formula  case  functional  remark  min. S-C bond distance [Å]  maximum S–C bond length [Å]  S–Ru bond length to the surface [Å]  height along the surface normal, measured from the adsorbate-free slab's topmost heavy atom [Å]
Ru(0001), with a quarter layer of O in hcp hollows (2×2)  S atom (bonded to 2 C, and to Ru of the surface) of intact adsorbed thiophene, coverage 0.99 per nm²  r2SCAN+rVV10  partly dissociated, with a bond stretched by over 18%; a bond of the surface opens  1.80  2.04  2.34  1.1